Computed values

crystal; space group; method; result
intermetallic SrPdAuGa₂; P4/nmm; r2SCAN meta-GGA; "N_4d(EF) of Sr in states/(eV·Sr atom) 0.37; N_4d(EF) of Pd in states/(eV·Pd atom) 0.22; N_5d(EF) of Au in states/(eV·Au atom) 0.091; N_4s(EF) of Ga in states/(eV·Ga atom) 0.053; N_4p(EF) of Ga in states/(eV·Ga atom) 0.48"
Ti₃Ni₂Si₃ (titanium nickel silicide); Cmcm; r2SCAN meta-GGA; "N_3d(EF) of Ti in states/(eV·Ti atom) 0.94; N_3d(EF) of Ni in states/(eV·Ni atom) 0.41; N_3p(EF) of Si in states/(eV·Si atom) 0.14"
LaIr₅P₂ (lanthanum iridium phosphide); Immm; r2SCAN meta-GGA; "N_5d(EF) of La in states/(eV·La atom) 0.42; N_4f(EF) of La in states/(eV·La atom) 0.047; N_5d(EF) of Ir in states/(eV·Ir atom) 0.41; N_3p(EF) of P in states/(eV·P atom) 0.14"
intermetallic SrAg₂GaAl; P4/nmm; r2SCAN meta-GGA; "N_4d(EF) of Sr in states/(eV·Sr atom) 0.61; N_4d(EF) of Ag in states/(eV·Ag atom) 0.073; N_4s(EF) of Ga in states/(eV·Ga atom) 0.060; N_4p(EF) of Ga in states/(eV·Ga atom) 0.59; N_3p(EF) of Al in states/(eV·Al atom) 0.77"